* a free-standing (001) film of 6 cation layers cut from polar orthorhombic (Pca21) ZrO2, polar axis c, 1×2 cell, with 2 × (OH⁻ added on the positive face and H⁺ added on the negative face), doped with 1 La for Zr and 1 interstitial H per 53 Å² cell, dopants in the middle layers: one-shot HSE06 on r2SCAN+rVV10 orbitals and geometries (remark: not checked against measurements; includes a rearrangement of a face) solution energy with chemical potentials set by H₂O, hexagonal La₂O₃ and monoclinic ZrO₂ -0.039 eV per La
* a free-standing (101) film of 6 cation layers cut from tetragonal (P42/nmc) Hf0.5Zr0.5O2, indexed on a 3.6 × 3.6 × 5.2 Å cell, Hf and Zr in alternate planes, with 2 H2O taken up on each face, doped with 1 La for Hf and 1 interstitial H per 45 Å² cell, dopants in the outermost cation layer at the face with the higher vacuum level before doping: r2SCAN on r2SCAN+rVV10 geometries (remark: not checked against measurements) solution energy with chemical potentials set by H₂O, hexagonal La₂O₃ and monoclinic HfO₂ -1.656 eV per La
* 6-cation-layer rutile (P42/mnm) TiO₂(110) slab in vacuum, 2×1 supercell, non-passivated, 2 La_Ti and 1 V_O in each 38 Å² cell, dopants placed in the outermost cation layer: r2SCAN on r2SCAN+rVV10 geometries (remark: not checked against measurements) solution energy (taking up hexagonal La2O3 and giving off rutile TiO2) 0.239 eV per La, change in the vacuum level difference across the slab relative to the undoped slab (surface closer to the dopants minus surface farther away) -0.23 eV
* a free-standing (-111) film of 6 cation layers cut from monoclinic (P21/c) HfO2, with 2 H2O taken up on each face, doped with 2 La for Hf and 1 O vacancy per 44 Å² cell, dopants in the second cation layer: r2SCAN on r2SCAN+rVV10 geometries (remark: not checked against measurements) La dissolution energy from hexagonal-phase La₂O₃, with monoclinic HfO₂ as by-product 0.923 eV per La